DFT results

Calculations on tetragonal LaAuSb$_2$ [P4/nmm] with r2SCAN yield an incompressibility of 68 GPa.
Calculations on tetragonal Ba$_4$Hf$_3$S$_{10}$ [I4/mmm] with r2SCAN+SOC (remark: The undoped crystal's own electrons and holes change the coefficient by 10 μV/K or more up to 10¹⁹ per cm³ at 900 K, and the second set's often at heavier doping and lower temperature too. Those values hang on the gap, and on giving electrons and holes the same relaxation time. r2SCAN usually makes a gap too narrow. HSE06 gives these bands a gap of 1.43 eV) yield a σ$_{cc}$/τ at zero doping and T = 600 K of 4.7e-05 ×10¹⁸ per Ω m s and a σ$_{cc}$/τ at zero doping and T = 900 K of 0.0013 ×10¹⁸ per Ω m s.